First-principles data

With r2SCAN+rVV10, we obtain for Ga2Te2S3 [C2/m, no. 12] (remark: doubtful: the cell and its end members may not have kept one structure) a mixing energy relative to Ga2Te5 and Ga2S5 in the C2/m structure of -2.869 meV atom⁻¹.